Q: What does r2SCAN meta-GGA give for BaY2F8 (C2/m)?
A: The wavenumber of the most intense infrared band is 274 cm-1, the band strength A of the most intense IR absorption is 789 km/mol, the IR intensity summed over all modes is 3166 km/mol and the highest polar LO phonon frequency is 504 cm-1.

Q: What does PBEsol+U give for NaEuAsS4 (Ama2)?
A: The wavenumber of the most intense infrared band is 395 cm-1, the band strength A of the most intense IR absorption is 258 km/mol, the IR intensity summed over all modes is 1633 km/mol and the highest polar LO phonon frequency is 414 cm-1.